{"formula": "Ta-Ru-Rh compound Ta5RuRh4", "sg": "P4/mmm", "xc": "r2SCAN", "unscreened Drude ħω_p [eV]": 6.28, "minimum Drude plasma frequency over polarization directions [eV]": 5.20, "energy of the lowest plasmon mode [eV]": 10.11, "solar absorptance of an opaque sample [%]": 37, "VLT (10 nm film) [%]": 16, "hyperbolic window width [eV]": 0.00}
{"formula": "Na2Pb3ThS6", "sg": "C2/m", "xc": "r²SCAN+rVV10", "volume per atom [Å³ per atom]": 25.1}
{"formula": "Mg-Ga-Sn compound Mg4GaSn4", "sg": "I4/mmm", "xc": "r2SCAN", "hyperbolic window width [eV]": 0.00, "⟨ε2^inter⟩ (800–2500 nm)": 81}
{"formula": "Sc-W-Fe compound Sc2WFe3", "sg": "P63/mmc", "xc": "r2SCAN", "wavelength at the reflectance minimum [nm]": 460, "reflectance at the local minimum of the reflection spectrum [%]": 48}
{"formula": "sodium thallium copper chloride (NaTlCuCl6)", "sg": "C2", "xc": "r²SCAN+U+rVV10", "calculated minimum direct energy gap [eV]": 1.60, "calculated band gap in the presence of spin-orbit coupling [eV]": 1.59}
{"formula": "Lu-Au compound LuAu4", "sg": "I4/m", "xc": "r2SCAN", "average Lu Bader charge [e]": 1.81, "average Au Bader charge [e]": -0.45}
{"formula": "Co-Rh-Pt compound CoRh2Pt9", "sg": "P4/mmm", "xc": "r2SCAN", "Co 3d projected DOS at the Fermi level (states/eV per Co atom)": 0.67, "Rh 4d projected DOS at the Fermi level (states/eV per Rh atom)": 1.90, "Pt 5d projected DOS at the Fermi level (states/eV per Pt atom)": 1.17}
{"formula": "cesium potassium strontium iodide (Cs3K3SrI8)", "sg": "R-3m", "xc": "r²SCAN+rVV10", "K quadrupolar coupling constant CQ (absolute value) [MHz]": 0.650, "K NQR frequency ν_NQR (highest line) [MHz]": 0.331, "principal component of the electric field gradient at the strontium site [×10²¹ V/m²]": 0.55, "asymmetry parameter of the electric field gradient at Sr": 0.00, "Sr quadrupolar coupling constant CQ (absolute value) [MHz]": 4.09, "Sr NQR frequency ν_NQR (highest line) [MHz]": 0.681}
{"formula": "HfCuAu", "sg": "P4/mmm", "xc": "r2SCAN", "Hf 5d projected DOS at the Fermi level (states/eV per Hf atom)": 0.64, "Cu 3d projected DOS at the Fermi level (states/eV per Cu atom)": 0.071, "Au 5d projected DOS at the Fermi level (states/eV per Au atom)": 0.057}
{"formula": "cesium dysprosium molybdenum oxide (CsDyMo2O8)", "sg": "P2/c", "xc": "r2SCAN", "46 component of the elastic stiffness tensor in Voigt notation [GPa]": 4.1}
{"formula": "Sc-Pd-Ga compound ScPd3Ga2", "sg": "P63/mmc", "xc": "r2SCAN", "Sc 3d orbital occupancy per atom": 1.6, "barycentre of the filled part of the Sc 3d band referenced to the Fermi energy [eV]": -2.55, "Pd 4d orbital occupancy per atom": 9.3, "barycentre of the filled part of the Pd 4d band referenced to the Fermi energy [eV]": -3.71, "Ga 4s orbital occupancy per atom": 1.2, "barycentre of the filled part of the Ga 4s band referenced to the Fermi energy [eV]": -6.98}
{"formula": "C28H36N2", "sg": "P-1", "xc": "r²SCAN+rVV10", "enthalpy of formation [eV/atom]": -0.07}